Within r²SCAN+rVV10, BaSn6Bi2 in C2/m is found to have a states at the Fermi level per eV per atom of its element (Ba 5d) of 0.21, a states at the Fermi level per eV per atom of its element (Sn 5s) of 0.065, a states at the Fermi level per eV per atom of its element (Sn 5p) of 0.25, a states at the Fermi level per eV per atom of its element (Bi 6s) of 0.020 and a states at the Fermi level per eV per atom of its element (Bi 6p) of 0.21.

Within r²SCAN, La3Ni2IrZn3 in P-62m is found to have a states at the Fermi level per eV per atom of its element (La 5d) of 0.82, a states at the Fermi level per eV per atom of its element (La 4f) of 0.11, a states at the Fermi level per eV per atom of its element (Ni 3d) of 0.28, a states at the Fermi level per eV per atom of its element (Ir 5d) of 0.40 and a states at the Fermi level per eV per atom of its element (Zn 3d) of 0.009.

Within r²SCAN, TaNiAs in Pnma is found to have a states at the Fermi level per eV per atom of its element (Ta 5d) of 0.19, a states at the Fermi level per eV per atom of its element (Ni 3d) of 0.11, a states at the Fermi level per eV per atom of its element (As 4s) of 0.004 and a states at the Fermi level per eV per atom of its element (As 4p) of 0.037.

Sr2Pd2Al in C2/c was studied in r²SCAN, where its states at the Fermi level per eV per atom of its element (Sr 4d) equals 0.19, its states at the Fermi level per eV per atom of its element (Pd 4d) equals 0.077 and its states at the Fermi level per eV per atom of its element (Al 3p) equals 0.39.

Within r²SCAN, Ti3Ni2Pd2As4 in Pm is found to have a states at the Fermi level per eV per atom of its element (Ti 3d) of 0.40, a states at the Fermi level per eV per atom of its element (Ni 3d) of 0.18, a states at the Fermi level per eV per atom of its element (Pd 4d) of 0.071, a states at the Fermi level per eV per atom of its element (As 4s) of 0.004 and a states at the Fermi level per eV per atom of its element (As 4p) of 0.070.

Within r²SCAN, PtAsP in P21/c is found to have a states at the Fermi level per eV per atom of its element (Pt 5d) of 0.029, a states at the Fermi level per eV per atom of its element (As 4s) of 0.008, a states at the Fermi level per eV per atom of its element (As 4p) of 0.030 and a states at the Fermi level per eV per atom of its element (P 3p) of 0.030.

Zr3RuCu in Cmcm was studied in r²SCAN, where its states at the Fermi level per eV per atom of its element (Zr 4d) equals 0.94, its states at the Fermi level per eV per atom of its element (Ru 4d) equals 0.38 and its states at the Fermi level per eV per atom of its element (Cu 3d) equals 0.19.

Within r²SCAN, Ca7Cu3 in P63mc is found to have a states at the Fermi level per eV per atom of its element (Ca 3d) of 0.55 and a states at the Fermi level per eV per atom of its element (Cu 3d) of 0.045.

Ba3Th2PuN6 in C2/m was studied in r²SCAN, where its states at the Fermi level per eV per atom of its element (Ba 5d) equals 0.007, its states at the Fermi level per eV per atom of its element (Th 6d) equals 0.003, its states at the Fermi level per eV per atom of its element (Th 5f) equals 0.003, its states at the Fermi level per eV per atom of its element (Pu 6d) equals 0.002, its states at the Fermi level per eV per atom of its element (Pu 5f) equals 0.074 and its states at the Fermi level per eV per atom of its element (N 2p) equals 0.010.

Within r²SCAN, YNi6Ge4 in P-6m2 is found to have a states at the Fermi level per eV per atom of its element (Y 4d) of 0.72, a states at the Fermi level per eV per atom of its element (Ni 3d) of 0.63, a states at the Fermi level per eV per atom of its element (Ge 4s) of 0.034 and a states at the Fermi level per eV per atom of its element (Ge 4p) of 0.33.

HfTiMnCo in F-43m was studied in r²SCAN, where its states at the Fermi level per eV per atom of its element (Hf 5d) equals 0.21, its states at the Fermi level per eV per atom of its element (Ti 3d) equals 0.29, its states at the Fermi level per eV per atom of its element (Mn 3d) equals 0.34 and its states at the Fermi level per eV per atom of its element (Co 3d) equals 0.19.

Cu2MgAlS4 in I-42m was studied in r²SCAN, where its states at the Fermi level per eV per atom of its element (Cu 3d) equals 0.88, its states at the Fermi level per eV per atom of its element (Al 3p) equals 0.027 and its states at the Fermi level per eV per atom of its element (S 3p) equals 0.46.

Mg5Ag2Ga2 in C2/m was studied in r²SCAN, where its states at the Fermi level per eV per atom of its element (Ag 4d) equals 0.034, its states at the Fermi level per eV per atom of its element (Ga 4s) equals 0.094 and its states at the Fermi level per eV per atom of its element (Ga 4p) equals 0.30.

V2Mo in I4/mmm was studied in r²SCAN, where its states at the Fermi level per eV per atom of its element (V 3d) equals 1.20 and its states at the Fermi level per eV per atom of its element (Mo 4d) equals 0.74.

Within r²SCAN, SrCaCu3 in Cmcm is found to have a states at the Fermi level per eV per atom of its element (Sr 4d) of 0.44, a states at the Fermi level per eV per atom of its element (Ca 3d) of 0.44 and a states at the Fermi level per eV per atom of its element (Cu 3d) of 0.061.

Within r²SCAN, La2RuGa12 in P4/nbm is found to have a states at the Fermi level per eV per atom of its element (La 5d) of 0.34, a states at the Fermi level per eV per atom of its element (La 4f) of 0.094, a states at the Fermi level per eV per atom of its element (Ru 4d) of 0.61, a states at the Fermi level per eV per atom of its element (Ga 4s) of 0.030 and a states at the Fermi level per eV per atom of its element (Ga 4p) of 0.17.

Within r²SCAN, Hf2ZrTaN4 in P2/m is found to have a states at the Fermi level per eV per atom of its element (Hf 5d) of 0.36, a states at the Fermi level per eV per atom of its element (Zr 4d) of 0.54, a states at the Fermi level per eV per atom of its element (Ta 5d) of 0.88 and a states at the Fermi level per eV per atom of its element (N 2p) of 0.12.

Within r²SCAN, Hf4CoGa in P4/mcc is found to have a states at the Fermi level per eV per atom of its element (Hf 5d) of 1.28, a states at the Fermi level per eV per atom of its element (Co 3d) of 0.78, a states at the Fermi level per eV per atom of its element (Ga 4s) of 0.041 and a states at the Fermi level per eV per atom of its element (Ga 4p) of 0.48.

La6Ag5Sb in Immm was studied in r²SCAN, where its states at the Fermi level per eV per atom of its element (La 5d) equals 1.39, its states at the Fermi level per eV per atom of its element (La 4f) equals 0.11, its states at the Fermi level per eV per atom of its element (Ag 4d) equals 0.081, its states at the Fermi level per eV per atom of its element (Sb 5s) equals 0.019 and its states at the Fermi level per eV per atom of its element (Sb 5p) equals 0.20.

Within r²SCAN, SrCaPd2 in P4/mmm is found to have a states at the Fermi level per eV per atom of its element (Sr 4d) of 0.38, a states at the Fermi level per eV per atom of its element (Ca 3d) of 0.24 and a states at the Fermi level per eV per atom of its element (Pd 4d) of 0.15.

Within r²SCAN, Hf4Mn3Ru in P4/mmm is found to have a states at the Fermi level per eV per atom of its element (Hf 5d) of 0.37, a states at the Fermi level per eV per atom of its element (Mn 3d) of 0.74 and a states at the Fermi level per eV per atom of its element (Ru 4d) of 0.17.

Y2FeGe2 in C2/m was studied in r²SCAN, where its states at the Fermi level per eV per atom of its element (Y 4d) equals 0.58, its states at the Fermi level per eV per atom of its element (Fe 3d) equals 0.79, its states at the Fermi level per eV per atom of its element (Ge 4s) equals 0.012 and its states at the Fermi level per eV per atom of its element (Ge 4p) equals 0.14.

HfZr5Al2 in Pbam was studied in r²SCAN, where its states at the Fermi level per eV per atom of its element (Hf 5d) equals 0.71, its states at the Fermi level per eV per atom of its element (Zr 4d) equals 0.78 and its states at the Fermi level per eV per atom of its element (Al 3p) equals 0.20.

Within r²SCAN, Ba2Pt4Ge3Bi in P-4m2 is found to have a states at the Fermi level per eV per atom of its element (Ba 5d) of 0.45, a states at the Fermi level per eV per atom of its element (Pt 5d) of 0.31, a states at the Fermi level per eV per atom of its element (Ge 4s) of 0.058, a states at the Fermi level per eV per atom of its element (Ge 4p) of 0.55, a states at the Fermi level per eV per atom of its element (Bi 6s) of 0.030 and a states at the Fermi level per eV per atom of its element (Bi 6p) of 0.37.